Formula  Space group  Functional  Remark  Calculated k-mesh bandgap (can be wider than the actual bandgap, values under 0.1 eV given as 0) [eV]
Ba3CrIr2O9  #194  PBE+U  -  0.00
Cr4CsKO9  #12  PBE+U  -  0.18
C2EuMnTm  #62  PBE+U  4f levels left out  0.00
Mg2Ni9Y  #166  PBE  -  0.00
Cr3Mn3P2  #5  PBE  -  0.00
Ba3MnO9Re2  #194  r2SCAN  -  0.00
Co6Ge6Ti  #191  PBE  -  0.00
Co3Cr4F6O6  #217  r2SCAN  -  1.32
ordered Na0.5Li0.5V2O4  #2  PBE+U  -  1.01
Rb4MnNi2O6  C2/m  PBE+U  -  0.12
CoLiMn2O6  #12  r2SCAN  -  1.53
Al13Cr4Ge4  #216  PBE  -  0.00
FeIrMg3O6  #167  PBE+U  -  1.60
HfMn2Ni20P6  #225  PBE  -  0.00
orthorhombic yttrium nickelate  -  r2SCAN  -  0.00
Co2Na2O6Se  #12  PBE+U  -  1.28
NaSnVO4  Pmc21  PBE+U  -  1.74
K3Mn2FeO6  P-1  PBE+U  -  2.35
CoGeNaO4  #180  r2SCAN  -  0.68
CdFe4NiO8  #160  PBE+U  -  1.98
Al3Fe2La5  #63  PBE  -  0.00
Co12P7Zr2  #174  PBE  -  0.00
In6LaMn2Ni  #59  PBE  -  0.00
Nb3Ru2CoGe3  Ima2  PBE  -  0.00